First-principles data

reduced-density amorphous InGaZnO4 (ρ = 4.75 g cm⁻³), O atom (bonded to 2 In and 1 Ga; 3.10 Å from the defect) at interstitial H (charge -1; as a hydroxyl; nearest metals Ga at 2.4 Å, In at 2.5 Å, Zn at 2.7 Å, In at 2.9 Å and In at 3.0 Å); r2SCAN (remark: such values missed their lab check; a learned potential made the glass; metals trap two of the electrons, and in HSE06 such forms are almost never as stable as charge +1); quadrupole coupling C_Q of ¹⁷O 3.61 MHz; field-gradient asymmetry η 0.49